First-principles data

According to TASK, near-interface oxygen vacancy in a-Al₂O₃/a-InGaZn₄O₇ (distance from interface 1 into the amorphous Al₂O₃: 0.1 Å) (remark: one site in one model; a nearby site is lower; a lower state of another sort isn't counted; a lower structure may be missing; the same calculation in HSE06 missed its lab check) has a transition level above valence band of amorphous InGaZn4O7 (+2/0) of 2.05 eV.